Computed values

compound  system  theory  remark  result
bare W(110)  reaction C2H5S* → C2H4 + SH* at a full inhibitor layer of diethyl disulfide (bound by Et2S2 → 2 C2H5S*; 2.7 per nm²), 1.48 nm² cell  rev-vdW-DF2//r²SCAN+rVV10  r2SCAN+rVV10 missed its lab check on layers' densities and losses; the product isn't quite the equation's  reaction energy ΔE, products in the adsorbed state 1.11 eV; ΔE$_{r}$ (gaseous product desorbed) 1.07 eV
amorphous SiO2 with 4.1 OH per nm²  reaction O-[C3H9Si]* + Ni(dmap)2 → O-Ni(dmap)* + [C3H9Si]dmap (Ni(dmap)2 = bis(1-dimethylamino-2-propoxo)nickel) at a full inhibitor layer of (dimethylamino)trimethylsilane (bound by SiMe3(NMe2) + H* → SiC3H9* + C2H7N; 2.8 per nm²), 1.45 nm² cell, gas at 10 Pa  transition-state theory on HSE06-D3(BJ)//r²SCAN+rVV10  not checked against measurements; a higher saddle may lie on the way; crowded by its periodic images; one patch of a glass that a learned potential made; the slab has a lower form; with estimated vibrations  activation energy for reaction out of the adsorbed state from the Arrhenius equation at 250 °C 2.75 eV; base-10 logarithm of the unimolecular rate constant from the adsorbed state in s⁻¹ at 250 °C -16.7
bare Ru(0001)  reaction [C3H5O]* + HfCl4 → Cl* + [C3H5O]HfCl3* at a full inhibitor layer of acetone (bound by acetone → C3H5O* + ½ H2; 4.4 per nm²), 1.57 nm² cell  rev-vdW-DF2//r²SCAN+rVV10  not checked against measurements  energy change of reaction from isolated reactants to adsorbed products -0.83 eV
bare Cu(111)  reaction Ru(tmm)(CO)3 → Ru(tmm)(CO)2* + CO* (Ru(tmm)(CO)3 = tricarbonyl(trimethylenemethane)ruthenium) at a full inhibitor layer of aniline (bound by aniline → C6H6N* + ½ H2; 5.4 per nm²), 1.48 nm² cell, gas at 10 Pa  transition-state theory on optB88-vdW//r²SCAN+rVV10  not checked against measurements; a higher saddle may lie on the way; a surface atom is drawn up, over an unknown barrier; an unconfirmed saddle; with estimated vibrations  base-10 logarithm of the unimolecular rate constant from the adsorbed state in s⁻¹ at 250 °C -6.3; log k$_{b}$ (base 10, backward reaction, s⁻¹) at 250 °C 10.0; log10 of the forward turnover frequency in s⁻¹ at 250 °C, neglecting the reverse reaction -16.4
a-HfO$_{2}$ (6.7 OH/nm²)  Si2H6 adsorbed, A = 1.19 nm² per cell  transition-state theory on r²SCAN+rVV10  not checked against measurements; one patch of a glass that a learned potential made  k$_{B}$ T² d ln k$_{des}$/dT for molecular desorption at 250 °C 0.49 eV; log10(ν$_{des}$ / s⁻¹) for desorption of the intact molecule at 250 °C 15.2; 150 °C rate constant for desorption as the intact molecule, as log10(k/s⁻¹) 9.3; 250 °C rate constant for desorption as the intact molecule, as log10(k/s⁻¹) 10.4; 350 °C rate constant for desorption as the intact molecule, as log10(k/s⁻¹) 11.2; 450 °C rate constant for desorption as the intact molecule, as log10(k/s⁻¹) 11.7
clean TiN(100) surface  reaction [C5H4N]* + Mo(CO)6 → [C5H4N]Mo(CO)5* + CO at a full inhibitor layer of pyridine (bound by pyridine → C5H4N* + ½ H2; 4.5 per nm²), less one molecule per cell,, A = 1.78 nm² per cell  optB88-vdW//r²SCAN+rVV10  not checked against measurements; from a constrained structure, not a true saddle; its electronic state is in doubt  E$_{TS}$ − E$_{IS}$, with the adsorbed state as initial state (IS) 4.20 eV